First-principles data

| formula | case | theory | remark | isotropic HFCC (29Si) of the atom with the largest spin population, charge state -1 [MHz] |
|---|---|---|---|---|
| V_Si near the Si$_4$O$_5$N$_2$/Si(001) interface | 5.1 Å into the Si from interface 1, at a site bonded to 4 Si | hybrid DFT (HSE06) | one site in one model; this method missed its lab check | -455.5 |